Calculated properties

r²SCAN run on BaZn3Ge2 (space group C2/m) finished: free-carrier plasma energy without interband screening = 3.00 eV, lowest principal unscreened plasma frequency = 2.18 eV, lowest-energy plasmon = 12.04 eV, solar absorptance at zero transmittance = 44 %, VLT (10 nm film) = 16 %, width of the hyperbolic region = 0.00 eV
r²SCAN run on Sc6SbAs2Te3 (space group C2/m) finished: free-carrier plasma energy without interband screening = 2.67 eV, lowest principal unscreened plasma frequency = 2.06 eV, lowest-energy plasmon = 16.65 eV, solar absorptance at zero transmittance = 61 %, VLT (10 nm film) = 44 %, width of the hyperbolic region = 0.22 eV
r²SCAN run on Ta2Pd9Ag (space group P4/mmm) finished: free-carrier plasma energy without interband screening = 3.12 eV, lowest principal unscreened plasma frequency = 2.20 eV, lowest-energy plasmon = 8.96 eV, solar absorptance at zero transmittance = 40 %, VLT (10 nm film) = 11 %, width of the hyperbolic region = 0.00 eV
r²SCAN run on ScRh6SiP3 (space group P-6) finished: free-carrier plasma energy without interband screening = 2.26 eV, lowest principal unscreened plasma frequency = 2.02 eV, lowest-energy plasmon = 21.90 eV, solar absorptance at zero transmittance = 48 %, VLT (10 nm film) = 21 %, width of the hyperbolic region = 0.00 eV
r²SCAN run on TiRhIrGa (space group F-43m) finished: free-carrier plasma energy without interband screening = 3.02 eV, lowest-energy plasmon = 15.46 eV, solar absorptance at zero transmittance = 51 %, VLT (10 nm film) = 21 %, average interband ε₂ between 800 and 2500 nm = 23
r²SCAN run on Mg2Cu3Zn (space group P63/mmc) finished: free-carrier plasma energy without interband screening = 5.97 eV, lowest principal unscreened plasma frequency = 4.68 eV, lowest-energy plasmon = 11.78 eV, plasmonic figure of merit −ε′/ε″ at 633 nm = 1.3, solar absorptance at zero transmittance = 22 %, VLT (10 nm film) = 28 %
r²SCAN run on SrNiGe (space group P213) finished: free-carrier plasma energy without interband screening = 2.46 eV, lowest-energy plasmon = 12.66 eV, plasmonic figure of merit −ε′/ε″ at 633 nm = 0.06, solar absorptance at zero transmittance = 46 %, VLT (10 nm film) = 27 %, average interband ε₂ between 800 and 2500 nm = 29
r²SCAN run on MgRhIn4 (space group Pmma) finished: free-carrier plasma energy without interband screening = 4.38 eV, lowest principal unscreened plasma frequency = 3.84 eV, lowest-energy plasmon = 12.44 eV, plasmonic figure of merit −ε′/ε″ at 633 nm = 0.31, solar absorptance at zero transmittance = 35 %, VLT (10 nm film) = 15 %
r²SCAN run on Y2ZrInO (space group P4/mmm) finished: free-carrier plasma energy without interband screening = 3.21 eV, lowest-energy plasmon = 9.04 eV, plasmonic figure of merit −ε′/ε″ at 633 nm = 0.07, solar absorptance at zero transmittance = 45 %, VLT (10 nm film) = 24 %, width of the hyperbolic region = 0.00 eV
r²SCAN run on ZnIn5 (space group P-6m2) finished: free-carrier plasma energy without interband screening = 9.08 eV, lowest principal unscreened plasma frequency = 8.50 eV, lowest-energy plasmon = 11.11 eV, plasmonic figure of merit −ε′/ε″ at 633 nm = 3.7, solar absorptance at zero transmittance = 8 %, VLT (10 nm film) = 15 %
r²SCAN run on WIr3Ga2 (space group P4/mmm) finished: free-carrier plasma energy without interband screening = 5.77 eV, lowest principal unscreened plasma frequency = 5.48 eV, plasmonic figure of merit −ε′/ε″ at 633 nm = 0.12, solar absorptance at zero transmittance = 40 %, VLT (10 nm film) = 23 %, width of the hyperbolic region = 0.00 eV
r²SCAN run on InSn (space group P4/mmm) finished: free-carrier plasma energy without interband screening = 9.75 eV, lowest principal unscreened plasma frequency = 9.00 eV, lowest-energy plasmon = 12.10 eV, plasmonic figure of merit −ε′/ε″ at 633 nm = 1.8, solar absorptance at zero transmittance = 13 %, VLT (10 nm film) = 12 %
r²SCAN run on W2MnFe3 (space group P63/mmc) finished: free-carrier plasma energy without interband screening = 3.08 eV, lowest principal unscreened plasma frequency = 2.74 eV, lowest-energy plasmon = 21.95 eV, plasmonic figure of merit −ε′/ε″ at 633 nm = 0.12, solar absorptance at zero transmittance = 37 %, VLT (10 nm film) = 15 %
r²SCAN run on TaMo (space group P4/nmm) finished: free-carrier plasma energy without interband screening = 6.69 eV, lowest principal unscreened plasma frequency = 5.43 eV, lowest-energy plasmon = 14.77 eV, solar absorptance at zero transmittance = 36 %, VLT (10 nm film) = 17 %, width of the hyperbolic region = 0.00 eV
r²SCAN run on Chevrel-phase Mo3Te4 finished: free-carrier plasma energy without interband screening = 0.97 eV, lowest principal unscreened plasma frequency = 0.65 eV, solar absorptance at zero transmittance = 60 %, VLT (10 nm film) = 36 %, average interband ε₂ between 800 and 2500 nm = 16
r²SCAN run on Ti3GeN2 (space group P63/mmc) finished: free-carrier plasma energy without interband screening = 3.63 eV, lowest principal unscreened plasma frequency = 3.47 eV, lowest-energy plasmon = 16.03 eV, plasmonic figure of merit −ε′/ε″ at 633 nm = 0.69, solar absorptance at zero transmittance = 34 %, VLT (10 nm film) = 25 %
r²SCAN run on ZrCu2Zn (space group F-43m) finished: free-carrier plasma energy without interband screening = 4.01 eV, lowest-energy plasmon = 14.15 eV, plasmonic figure of merit −ε′/ε″ at 633 nm = 0.09, solar absorptance at zero transmittance = 48 %, VLT (10 nm film) = 37 %, average interband ε₂ between 800 and 2500 nm = 29
r²SCAN run on YMg2Pt9 (space group R-3m) finished: free-carrier plasma energy without interband screening = 3.80 eV, lowest principal unscreened plasma frequency = 2.61 eV, plasmonic figure of merit −ε′/ε″ at 633 nm = 0.48, solar absorptance at zero transmittance = 33 %, VLT (10 nm film) = 21 %, width of the hyperbolic region = 0.00 eV
r²SCAN run on La3RuGa3Ge2 (space group P-62m) finished: free-carrier plasma energy without interband screening = 2.50 eV, lowest principal unscreened plasma frequency = 2.30 eV, lowest-energy plasmon = 13.89 eV, solar absorptance at zero transmittance = 48 %, VLT (10 nm film) = 16 %, width of the hyperbolic region = 0.00 eV
r²SCAN run on YPt10Bi (space group Pmmm) finished: free-carrier plasma energy without interband screening = 4.51 eV, lowest principal unscreened plasma frequency = 4.06 eV, plasmonic figure of merit −ε′/ε″ at 633 nm = 0.29, solar absorptance at zero transmittance = 33 %, VLT (10 nm film) = 19 %, width of the hyperbolic region = 0.00 eV
r²SCAN run on Mn4InGaC2 (space group P-6m2) finished: free-carrier plasma energy without interband screening = 2.36 eV, lowest principal unscreened plasma frequency = 1.58 eV, lowest-energy plasmon = 12.57 eV, solar absorptance at zero transmittance = 46 %, VLT (10 nm film) = 19 %, width of the hyperbolic region = 0.00 eV
r²SCAN run on Y2Ni3ZnSi4 (space group P-4m2) finished: free-carrier plasma energy without interband screening = 4.88 eV, lowest principal unscreened plasma frequency = 3.29 eV, lowest-energy plasmon = 17.21 eV, solar absorptance at zero transmittance = 45 %, VLT (10 nm film) = 30 %, width of the hyperbolic region = 0.00 eV
r²SCAN run on Ag4Zn4Ga (space group I4/mmm) finished: free-carrier plasma energy without interband screening = 7.93 eV, lowest principal unscreened plasma frequency = 7.29 eV, lowest-energy plasmon = 9.74 eV, plasmonic figure of merit −ε′/ε″ at 633 nm = 1.3, solar absorptance at zero transmittance = 19 %, VLT (10 nm film) = 20 %
r²SCAN run on Mn2Fe2IrPtAl2 (space group P-4m2) finished: free-carrier plasma energy without interband screening = 2.94 eV, lowest-energy plasmon = 18.33 eV, solar absorptance at zero transmittance = 45 %, VLT (10 nm film) = 19 %, average interband ε₂ between 800 and 2500 nm = 33